Calculated properties

* otherwise H-covered diamond(110), reaction C2H2(g) → C2H2* (addition to dangling bonds; one C atom bonds to each site) at two top atoms that face each other across a trough (bare C and bare C), 1.07 nm² cell: r2SCAN+rVV10 length of the new C-C bond in the product (shorter of two) 1.51 Å, length of the new C-C bond in the product (longer of two) 1.51 Å